crystal	symmetry	case	theory	remark	result
beta-Si3N4	-	O incorporated on the N sublattice neighboring a vacancy on the N sublattice, charge -1, spin 1/2, on the N site with 3 Si at a mean 1.73 Å and the N site with 3 Si at a mean 1.74 Å, about Cs symmetry, nucleus: O with 2 Si at 1.64 to 1.65 Å, part of the defect, 2.77 Å from the atom with the most spin	HSE06 hybrid DFT	-	N_p↑ − N_p↓ in the atom's PAW sphere 0.009 electrons
InGaZnO4	P2/m	Al incorporated on the Ga sublattice neighboring an O interstitial, cation-ordered phase, lowest-total-energy configuration at each defect charge	r2SCAN meta-GGA	one charge would lose its carrier to a band; not checked against measurements	(+/0) defect level above the top of the valence band -0.12 eV; d(E_T − E_V)/dp, +1/0 level -21 meV/GPa; pressure coefficient of E_C − ε(+1/0) 40 meV/GPa
CH3I* → CH3* + I* on W(110)	-	-	rev-vdW-DF2	this method missed its lab check	barrier height from the adsorbed reactant to the transition state 0.28 eV; energy of the activated complex relative to the reactant in the gas phase -0.95 eV
bare Cu(111)	-	C atom (bonded to 2 H and 2 C; one of 2 alike) of intact adsorbed BuOH, coverage 1.14 per nm²	RPBE ΔSCF on r2SCAN+rVV10 geometries	not checked against measurements; the hole is probably overscreened in this small cell	core-level C 1s binding-energy shift (relative to C bonded to 2 H and 2 C in gaseous BuOH, 1.52 and 1.52 Å from its heavy neighbours, after adding the adsorbate-free surface's work function) -0.88 eV